First-principles data

## monoclinic Ta2O3 (space group C2/c)
LDA results
average volume per atom: 11.0 Å³ per atom

## tetragonal CaRu2Sb2 (space group I4/mmm)
r2SCAN results
lowest Γ-point phonon frequency excluding acoustic modes (imaginary reported as negative): 104.1 1/cm
ab-plane electron-phonon resistivity at room temperature: 29.72 μΩ cm
300 K lattice-scattering resistivity along c: 15.90 μΩ cm
electron-phonon coupling strength λ: 0.251
electron mean free path λ (300 K): 9.929 nm